DFT results

Ga2Se5 [I4/m]
functional: r²SCAN
calculated energy band gap: 1.92 eV

La3AlTe6 [Cmc21]
functional: an optimally tuned hybrid with spin-orbit coupling
calculated energy band gap: 1.93 eV